DFT results

Sc2PbHfO6 (R3, rhombohedral), lattice fixed to that of Sc2PbTiO6 by HSE06 -> theoretical Eg 4.38 eV
ZrSnTi2Te8 (C2/m, monoclinic) by vdW-DF3-opt1 -> density of states within about 0.4 eV of the Fermi energy 0.523 states/eV per atom